Calculated properties

diamond(001)-2×1, clean, neutral Si atom on C's site, 1.01 nm² cell by HSE06-D3(BJ)//r2SCAN+rVV10 (remark: r2SCAN+rVV10 missed its lab check) → E$_{seg}$, 9th → 2nd layer (negative if favorable) -2.32 eV, E$_{seg}$, 9th → 4th layer, between dimer rows (negative if favorable) -1.46 eV, ΔE$_{seg}$ (L9 → L6), <0 favourable -0.07 eV